| compound | space group | functional | remark | ΔE_mix vs. P21/c IrSbP and P21/c CoSbP [meV/atom] |
|---|---|---|---|---|
| IrCoSb2P2 | Pc | sX-LDA | doubtful: it includes the strain energy of another functional's geometry | 18.94 |